Calculated properties

BaMn2O4 (Ama2) was studied in r2SCAN+U+rVV10, where its energy of formation equals -2.32 eV/atom.
Within r2SCAN+rVV10, CuFeO4Si (I-4) is found to have an energy of formation of -1.89 eV/atom.
FeMoO4F (C2/c) was studied in PBE+U, where its energy of formation equals -2.03 eV/atom.
Mn2O4V (Cm) was studied in r2SCAN+U, where its energy of formation equals -2.17 eV/atom.
Hf2InRh2 (P4/mbm) was studied in r²SCAN, where its energy of formation equals -0.78 eV/atom.
YSc6NCl12 (R-3) was studied in r2SCAN+rVV10, where its energy of formation equals -2.32 eV/atom.
Within r2SCAN+U, Mn2O8Sr3 (R-3m) is found to have an energy of formation of -2.44 eV/atom.
LaGdSb (I4/mmm) was studied in r²SCAN, where its energy of formation equals -1.08 eV/atom.
In experiments on VF4 (P21/c), the formation enthalpy is -1344 kJ/mol (298 K). VF4 (P21/c) was studied in r2SCANh, where its energy of formation equals -3.19 eV/atom.
Within r²SCAN, BaFe4P12 (Im-3) is found to have an energy of formation of -0.43 eV/atom.
Within r2SCAN+U, Ni2F5 (C2221) is found to have an energy of formation of -2.02 eV/atom.
LiPbSbTe3 (Cm) was studied in r²SCAN, where its energy of formation equals -0.49 eV/atom.